Calculated properties

CdZn4SSe4 in I-4m2 was studied in DFT-r2SCAN, where its mean atomic volume equals 23.2 Å³/atom.
Within DFT-HSE06, rhombohedral NaLi4NBr2 in R-3m, #166 is found to have a calculated VBM–CBM gap of 2.53 eV.
The (101) surface plane of tetragonal Zr4CoGa in P4/mcc, #124 (8.3 Å thick film) was studied in vdW-DF3-opt1 (remark: doubtful: it includes the strain energy of another functional's geometry), where its E_surf equals 1.90 J/m2.
monoclinic ordered Hf0.5Zr0.5S2 in C2/m, #12 was studied in HSE06+D3, where its mean atomic volume equals 23.0 Å³/atom.
The (110) surface of Hf2MnIr in P4/mmm (6.7 Å film) was studied in DFT-HSE06, where its near-Fermi-level density of states (DOS, window half-width ≈ 0.2 eV) equals 0.495 states/eV per atom, its DOS spin polarization near EF equals -24.24 % and its max. atomic spin moment ms equals 3.935 μB.
The (11-20) surface plane of rhombohedral ordered Mg0.5Zn0.5S0.5Se0.5 in R3m, #160 (8.0 Å thick film) was studied in vdW-DF-cx, where its electron affinity equals 3.28 eV.
monoclinic KTaO3 (KTO) in C2/c, #15 was studied in HISS, where its calculated VBM–CBM gap equals 5.76 eV. In the lab, KTaO3 (Pm-3m) shows a band gap of 3.6 eV (n-type).
Within r2SCAN+SOC, a Bi atom occupying a Sn lattice site (site 2 of 4) in monoclinic ordered Sn0.4Si0.1Ge0.5 in Cm, #8 (substituted fraction x = 1/12) is found to have a near-Fermi-level density of states (DOS, window half-width ≈ 0.4 eV) of 0.165 states/eV per atom.
Within TM, a Sn atom occupying an Y lattice site in cubic YB6 (yttrium hexaboride) in Pm-3m, #221 (substituted fraction x = 1/8) is found to have a near-Fermi-level density of states (DOS, window half-width ≈ 0.4 eV) of 0.128 states/eV per atom.
Within DFT-r2SCAN, a Sn atom occupying a Ti lattice site (3-fold site) in rhombohedral Ti8C5 in R-3m, #166 (substituted fraction x = 1/16) is found to have a substitution energy of 2.27 eV.
orthorhombic V3WC4 in Fmm2, #42 was studied in PET-OMat-S (machine-learned potential), where its mean atomic volume equals 9.5 Å³/atom.
A Ge atom occupying a Ga lattice site in tetragonal ordered In0.25Ga0.5Al0.25As in I-42m, #121 (substituted fraction x = 1/10) was studied in DFT-r2SCAN, where its substitution energy equals 1.65 eV.